Simulation summary

With r2SCAN with HSE06 band edges, we obtain for a Si monovacancy in Pr4Na5Si4O16F (I-4, No. 82) a unpaired electrons (charge +3) of 1, a unpaired electrons (charge +2) of 0.00, a unpaired electrons (charge +1) of 1, a unpaired electrons (charge 0) of 0.00, a unpaired electrons (charge -1) of 1 and a unpaired electrons (charge -2) of 0.00.